Computed values

crystal  symmetry  functional  remark  enthalpy of mixing ΔH_mix from the Pmm2 end members CdZn3Te4 and CdMg3Te4 [meV/atom]
Zn5MgCd2Te8  Cm  SCAN  doubtful: it includes the strain energy of another functional's geometry  5.183
Cd2Mg5ZnTe8  Amm2  optB88-vdW  doubtful: it includes the strain energy of another functional's geometry  3.816